r2SCAN gives Zn2Rh3Ge (No. 164) a reflectivity for light of wavelength 450 nm of 49 %, a reflectivity for light of wavelength 550 nm of 51 %, a reflectivity for light of wavelength 633 nm of 48 % and a reflectivity for light of wavelength 650 nm of 48 %.
r2SCAN predicts that Zn2Pt5Si (No. 55) has a reflectivity for light of wavelength 450 nm of 55 %, a reflectivity for light of wavelength 550 nm of 62 %, a reflectivity for light of wavelength 633 nm of 65 % and a reflectivity for light of wavelength 650 nm of 67 %.
r2SCAN predicts that IrV2Ta (No. 131) has a reflectivity for light of wavelength 450 nm of 63 %, a reflectivity for light of wavelength 550 nm of 66 %, a reflectivity for light of wavelength 633 nm of 67 % and a reflectivity for light of wavelength 650 nm of 67 %.
r2SCAN gives IrZr6Se2 (No. 189) a reflectivity for light of wavelength 450 nm of 58 %, a reflectivity for light of wavelength 550 nm of 59 %, a reflectivity for light of wavelength 633 nm of 60 % and a reflectivity for light of wavelength 650 nm of 61 %.